compound & space group & method & ΔE (vs. I4/mmm phase) [meV/atom] \\
\hline
tin selenide & P6_3mc, no. 186 & LDA & 120.2 \\